Crystal	Space group	Case	experiment	Method	Remark	Electron affinity (EA) [eV]
RbICl	P-1	(100) facet, 4.6 Å film	-	r²SCAN+D3(BJ)-ATM	-	3.47
CoPS	Pca21	(100) surface, 10.7 Å film	-	HSE06	-	4.62
Ca2SnSe4	Pbam	(010) surface, 11.7 Å film	-	TASK	-	4.00
GeO2	Pnma	(100) facet, 7.2 Å film	-	HSE06	-	3.56
TiCs2ClBr5	I4mm	(100) facet, 11.2 Å film	-	HISS+SOC	-	4.34
AgSbS2	P2/c	(001) facet, 16.2 Å film	-	SCAN	-	4.06
Nb3ReSe8 (niobium rhenium selenide)	Cm	ultrathin sheet, 1 layer	-	mBEEF	-	5.46
In6TeS2Se3	-	ultrathin sheet	-	r²SCAN+D3(BJ)-ATM+SOC	doubtful	4.16
K2AgVCl6 (potassium silver vanadium chloride)	P-3m1	(10-10) facet, 17.8 Å film	-	HSE06	-	3.71
Hg2SeTe	Pmn21	(100) surface, 4.5 Å film	-	mBEEF	-	4.13
AsP3	-	sheet	-	PBEsol+D3(BJ)	doubtful	4.13
LiBaP (lithium barium phosphide)	P-6m2	(11-20) facet, 17.5 Å film	-	GGA-PBEsol	-	2.16
SrCu2Se2 (strontium copper selenide)	P-3m1	(11-20) facet, 8.2 Å film	-	N12	-	2.61
AlN (aluminum nitride)	P42/mnm	(110) facet, 16.8 Å film	AlN (phase not stated): electron affinity 1.9 eV (clean surface, approximate)	r²SCAN	-	2.99
InGa3Al2P6 (indium gallium aluminum phosphide)	C2	(100) facet, 17.6 Å film	-	GGA-PBEsol	-	4.42
CaCoF4 (calcium cobalt fluoride)	I41/a	(001) facet, 10.9 Å film	-	r²SCAN	-	3.59
ordered ZnS0.25Se0.75	Cm	(010) facet, 3.9 Å film	-	HSE06	-	2.99
NiGaO3 (nickel gallium oxide)	-	(001) thin film, about 9 Å thick ({0001} on the underlying hexagonal axes), with Al for the outermost Ga	-	GGA-PBEsol	-	5.69
LiSeAsS	Cm	(010) surface, 7.9 Å film	-	HSEsol	-	4.50
CsCdTlCl6 (cesium cadmium thallium chloride)	P312	(11-20) facet, 10.2 Å film	-	r²SCAN	-	5.17
RuTlF6	R-3m	(11-20) surface, 11.5 Å film	-	optPBE-vdW	-	7.29
Bi2SSeI2	Pm	ultrathin sheet, 2 layers	-	TASK	doubtful	3.86
Cs2PtH4 (cesium platinum hydride)	P42/mnm	(100) facet, 15.2 Å film	-	HSE12s	-	0.99
Rh2O3(II)-type Ga2O3	-	(010) facet, 5.0 Å film	Ga2O3 (C2/m): electron affinity 4 eV	r²SCAN+D3(BJ)-ATM	-	4.96